DFT results

Crystal & Case & Functional & Remark & Result \\
\hline
aqueous Si–O cleavage reaction between NH$_2$OH (reacting at its O site) and Si(OH)$_2$F-OSiH$_3$ (a molecular model of SiO$_2$) & explicit solvation by 3 further H2O, 1 mol dm⁻³ etchant, by an associative mechanism & LC-ωPBE-D3(BJ)/SMD//B3LYP-D4 & this method missed its lab check & Gibbs energy of the reactant complex relative to the separated reactants (25 °C) 13.1 kJ/mol; Gibbs energy of the first transition state relative to the separated reactants (Si-O forms, 25 °C) 39.5 kJ/mol; Gibbs energy of the first intermediate relative to the separated reactants (adduct, 25 °C) 14.0 kJ/mol; Gibbs energy of the second transition state relative to the separated reactants (H transfer, 25 °C) 67.7 kJ/mol; Gibbs energy of the second intermediate relative to the separated reactants (adduct, 25 °C) 67.9 kJ/mol; Gibbs energy of the third transition state relative to the separated reactants (Si-O breaks, 25 °C) 80.6 kJ/mol \\
Ge(GeH$_3$)(OH)$_2$-H oxidation at the Ge-H bond (Ge cluster model, oxidant: HO$_2$⁻, solvent: water) & 3 additional explicit water molecules, 1 M etchant, stepwise oxidation & PBE0-D3(BJ)/SMD//B3LYP-D4 & this method missed its lab check & Gibbs energy of the reactant complex relative to the separated reactants (25 °C) 5.1 kJ/mol; Gibbs energy of the first transition state relative to the separated reactants (Ge-O forms and H transfer, 25 °C) 27.5 kJ/mol; Gibbs energy of the intermediate relative to the separated reactants (adduct, 25 °C) 20.7 kJ/mol; Gibbs energy of the second transition state relative to the separated reactants (H-O forms, Ge-H breaks and O-O breaks, 25 °C) 91.4 kJ/mol; Gibbs energy of the product complex relative to the separated reactants (25 °C) -370.9 kJ/mol \\
aqueous-phase Si–Cl scission of SiH$_3$-Cl by HF & explicit solvation by 3 further H2O, 1 mol dm⁻³ etchant, by an associative mechanism & LC-ωPBE-D3(BJ)/SMD//B3LYP-D4 & this method missed its lab check & Gibbs energy of the reactant complex relative to the separated reactants (25 °C) 24.9 kJ/mol; Gibbs energy of the first transition state relative to the separated reactants (Si-F forms and 2 H transfers, 25 °C) 28.1 kJ/mol; Gibbs energy of the intermediate relative to the separated reactants (adduct, 25 °C) 16.1 kJ/mol; Gibbs energy of the product complex relative to the separated reactants (25 °C) -4.1 kJ/mol \\
H$_3$PO$_4$-promoted aqueous hydrolysis of the Si-Si bond of Si(OH)$_3$-SiH$_3$ (Si cluster model) & explicit solvation by 3 further H2O, 1 mol dm⁻³ etchant, by an associative mechanism & ωB97M-V/C-PCM//B3LYP-D4 & this method missed its lab check & Gibbs energy of the reactant complex relative to the separated reactants (25 °C) 31.9 kJ/mol; Gibbs energy of the intermediate relative to the separated reactants (adduct, 25 °C) 86.3 kJ/mol; Gibbs energy of the second transition state relative to the separated reactants (Si-Si breaks and 3 H transfers, 25 °C) 104.3 kJ/mol; Gibbs energy of the product complex relative to the separated reactants (25 °C) -84.7 kJ/mol \\
the aqueous cleavage of the Ga-As bond of Ga(OH)2(H2O)-AsH2 (a cluster model of GaAs) by HBr & 3 further explicit waters, etchant at 1 mol/L, its parts already together, a path on which the metal first binds the new group & DLPNO-CCSD(T)/CBS//B3LYP-D4 plus ωB97M-V/SMD solvation & this method missed its lab check; includes the metal's uptake of water; the metal may hold too few waters & Gibbs energy of the reactant complex relative to the separated reactants (25 °C) -25.7 kJ/mol; Gibbs energy of the first transition state relative to the separated reactants (Ga-Br forms, 25 °C) -8.5 kJ/mol; Gibbs energy of the first intermediate relative to the separated reactants (with the bond whole and a new group other than water on the metal, 25 °C) -46.3 kJ/mol; Gibbs energy of the second transition state relative to the separated reactants (H transfer, 25 °C) 38.5 kJ/mol; Gibbs energy of the second intermediate relative to the separated reactants (with the bond whole and a new group other than water on the metal, 25 °C) -6.9 kJ/mol; Gibbs energy of the product complex relative to the separated reactants (25 °C) -28.5 kJ/mol \\
the aqueous cleavage of the Ge-Ge bond of GeH3-GeH3 (a cluster model of germanium) by F⁻ & 3 further explicit waters, etchant at 1 mol/L, direct path with no adduct & LC-ωPBE-D3(BJ)/SMD//B3LYP-D4 & this method missed its lab check & Gibbs energy of the reactant complex relative to the separated reactants (25 °C) 31.8 kJ/mol; Gibbs energy of the first intermediate relative to the separated reactants (with the bond broken and a new group on the center, 25 °C) 156.2 kJ/mol; Gibbs energy of the second intermediate relative to the separated reactants (with the bond broken and a new group on the center, 25 °C) 155.2 kJ/mol; Gibbs energy of the third transition state relative to the separated reactants (H transfer, 25 °C) 165.5 kJ/mol; Gibbs energy of the product complex relative to the separated reactants (25 °C) 61.0 kJ/mol \\
the aqueous oxidation of the Ge-H bond of GeF3-H by peracetic acid & 3 further explicit waters, etchant at 1 mol/L, multistep oxidation & LC-ωPBE-D3(BJ)/SMD//B3LYP-D4 & this method missed its lab check & Gibbs energy of the reactant complex relative to the separated reactants (25 °C) 33.2 kJ/mol; Gibbs energy of the first intermediate relative to the separated reactants (adduct, 25 °C) 14.9 kJ/mol; Gibbs energy of the second transition state relative to the separated reactants (Ge-O forms, 25 °C) 34.4 kJ/mol; Gibbs energy of the second intermediate relative to the separated reactants (adduct, 25 °C) 24.0 kJ/mol; Gibbs energy of the third transition state relative to the separated reactants (Ge-O forms, H-O forms, Ge-H breaks, O-O breaks and 2 H transfers, 25 °C) 130.0 kJ/mol; Gibbs energy of the product complex relative to the separated reactants (25 °C) -389.9 kJ/mol \\
the aqueous cleavage of the Si-H bond of SiH(SiH3)2-H (a cluster model of silicon) by acid hydrolysis with H3O⁺ & 3 further explicit waters, etchant at 1 mol/L, direct path with no adduct & ωB97M-V/SMD//B3LYP-D4 & this method missed its lab check; probably too high, as the hydronium must stay beside the bond & Gibbs energy of the reactant complex relative to the separated reactants (25 °C) 33.9 kJ/mol; Gibbs energy of the transition state relative to the separated reactants (Si-O forms, Si-H breaks and 2 H transfers, 25 °C) 138.9 kJ/mol; Gibbs energy of the product complex relative to the separated reactants (25 °C) 1.7 kJ/mol \\
Si-Si cleavage reaction between F⁻(aq) and the Si(OH)$_2$F-SiH$_3$ cluster model of silicon & explicit solvation by 3 further H2O, 1 mol dm⁻³ etchant, by an associative mechanism & ωB97M-V/C-PCM//B3LYP-D4 & this method missed its lab check & Gibbs energy of the reactant complex relative to the separated reactants (25 °C) 6.8 kJ/mol; Gibbs energy of the first transition state relative to the separated reactants (Si-F forms, 25 °C) 14.5 kJ/mol; Gibbs energy of the first intermediate relative to the separated reactants (adduct, 25 °C) -7.4 kJ/mol; Gibbs energy of the second transition state relative to the separated reactants (Si-Si breaks, 25 °C) 38.1 kJ/mol; Gibbs energy of the second intermediate relative to the separated reactants (with the bond broken and a new group on the center, 25 °C) 18.8 kJ/mol; Gibbs energy of the product complex relative to the separated reactants (25 °C) -118.2 kJ/mol \\
Zr(OH)$_3$-NHZr(OH)$_3$ + HF$_2$⁻ reaction in water (Zr–N cleavage, cluster model of an oxidized Zr nitride surface) & with 3 extra explicit water molecules and 1 M etchant, route where the new group first attaches to the metal & r2SCAN-D4/SMD//B3LYP-D4 & this method missed its lab check; includes the metal's uptake of water; the metal may hold too few waters; forms with a further bridge, which can be much lower, were left out & Gibbs energy of the reactant complex relative to the separated reactants (25 °C) -106.6 kJ/mol; Gibbs energy of the first transition state relative to the separated reactants (Zr-F forms, 25 °C) -94.4 kJ/mol; Gibbs energy of the first intermediate relative to the separated reactants (with the bond whole and a new group other than water on the metal, 25 °C) -157.4 kJ/mol; Gibbs energy of the second transition state relative to the separated reactants (Zr-F forms, 25 °C) -136.8 kJ/mol; Gibbs energy of the second intermediate relative to the separated reactants (with the bond whole and a new group other than water on the metal, 25 °C) -204.9 kJ/mol; Gibbs energy of the product complex relative to the separated reactants (25 °C) -210.6 kJ/mol \\
Si-Si cleavage reaction between F⁻(aq) and the SiH(SiH$_3$)(OH)-SiH$_3$ cluster model of silicon & explicit solvation by 3 further H2O, 1 mol dm⁻³ etchant, by an associative mechanism & ωB97M-V/SMD//B3LYP-D4 & this method missed its lab check & Gibbs energy of the reactant complex relative to the separated reactants (25 °C) 21.8 kJ/mol; Gibbs energy of the first transition state relative to the separated reactants (Si-F forms, 25 °C) 41.6 kJ/mol; Gibbs energy of the first intermediate relative to the separated reactants (adduct, 25 °C) 31.5 kJ/mol; Gibbs energy of the second intermediate relative to the separated reactants (with the bond broken and a new group on the center, 25 °C) 46.4 kJ/mol; Gibbs energy of the product complex relative to the separated reactants (25 °C) -63.9 kJ/mol \\
the aqueous oxidation of the Ge-Te bond of GeH2(OH)-TeGeH3 (a cluster model of GeTe) by H2O2 & 3 further explicit waters, etchant at 1 mol/L, multistep oxidation & r2SCAN-D4/SMD//B3LYP-D4 & this method missed its lab check & Gibbs energy of the reactant complex relative to the separated reactants (25 °C) 17.3 kJ/mol; Gibbs energy of the first transition state relative to the separated reactants (Te-O forms, O-O breaks and H transfer, 25 °C) 55.4 kJ/mol; Gibbs energy of the first intermediate relative to the separated reactants (with the bond whole after the oxidant has split, 25 °C) -127.8 kJ/mol; Gibbs energy of the second intermediate relative to the separated reactants (with the bond whole after the oxidant has split, 25 °C) -158.9 kJ/mol; Gibbs energy of the third transition state relative to the separated reactants (Te-O forms and 2 H transfers, 25 °C) -139.1 kJ/mol; Gibbs energy of the third intermediate relative to the separated reactants (with the bond whole after the oxidant has split, 25 °C) -150.7 kJ/mol \\
Si–Cl bond cleavage by OH⁻ in aqueous solution in the Si(OSiH$_3$)(OH)$_2$-Cl cluster model of SiO$_2$ with residual Cl & adduct-free direct pathway, 1 M etchant, 3 added explicit waters & PBE0-D3(BJ)/SMD//B3LYP-D4 & this method missed its lab check & Gibbs energy of the reactant complex relative to the separated reactants (25 °C) -31.1 kJ/mol; Gibbs energy of the transition state relative to the separated reactants (Si-O forms and Si-Cl breaks, 25 °C) 22.0 kJ/mol; Gibbs energy of the product complex relative to the separated reactants (25 °C) -116.2 kJ/mol \\
aqueous cleavage of the Si-O bond of SiH2(OH)-OSiH3 (a cluster model of hydrogen silsesquioxane) by water (helped by H3PO4) & explicit solvation by 3 further H2O, 1 mol dm⁻³ etchant, by an associative mechanism & ωB97M-V/SMD//B3LYP-D4 & this method missed its lab check & Gibbs energy of the reactant complex relative to the separated reactants (25 °C) 30.4 kJ/mol; Gibbs energy of the first transition state relative to the separated reactants (Si-O forms, 25 °C) 50.4 kJ/mol; Gibbs energy of the intermediate relative to the separated reactants (adduct, 25 °C) 50.2 kJ/mol; Gibbs energy of the second transition state relative to the separated reactants (Si-O breaks and 4 H transfers, 25 °C) 78.8 kJ/mol; Gibbs energy of the product complex relative to the separated reactants (25 °C) 46.1 kJ/mol \\
aqueous cleavage of the Al-O bond of Al(OH)2(H2O)-OSi(OH)3 (a cluster model of a silicate of Al) by water & microsolvated by 3 additional waters, hydrolysis in pure water & ωB97M-V/SMD//B3LYP-D4 & this method missed its lab check; includes the metal's uptake of water; the metal may hold too few waters; forms with a further bridge, which can be much lower, were left out & Gibbs energy of the reactant complex relative to the separated reactants (25 °C) -13.9 kJ/mol; Gibbs energy of the transition state relative to the separated reactants (Al-O breaks, 25 °C) 26.7 kJ/mol; Gibbs energy of the product complex relative to the separated reactants (25 °C) 10.3 kJ/mol \\
the aqueous cleavage of the Si-Si bond of Si(SiH3)F2-SiH3 (a cluster model of silicon) by water & 3 further explicit waters, in pure water, associative path & r2SCAN-D4/SMD//B3LYP-D4 & this method missed its lab check & Gibbs energy of the reactant complex relative to the separated reactants (25 °C) 18.3 kJ/mol; Gibbs energy of the first transition state relative to the separated reactants (Si-O forms and 2 H transfers, 25 °C) 37.5 kJ/mol; Gibbs energy of the first intermediate relative to the separated reactants (adduct, 25 °C) 22.9 kJ/mol; Gibbs energy of the second transition state relative to the separated reactants (Si-Si breaks, 25 °C) 71.2 kJ/mol; Gibbs energy of the second intermediate relative to the separated reactants (with the bond broken and a new group on the center, 25 °C) 54.0 kJ/mol; Gibbs energy of the product complex relative to the separated reactants (25 °C) -99.6 kJ/mol \\